{"formula": "Rh7In3", "sg": "C2/m", "xc": "PBEsol", "density of states N(E) averaged over approximately EF ± 0.2 eV [states/eV per atom]": 1.117, "G_Hill [GPa]": 73.74, "VRH Young's modulus [GPa]": 197.8, "Hill-averaged Poisson ratio": 0.342, "polycrystalline longitudinal sound velocity [km s⁻¹]": 5.128, "aggregate shear-wave velocity VS [km s⁻¹]": 2.516}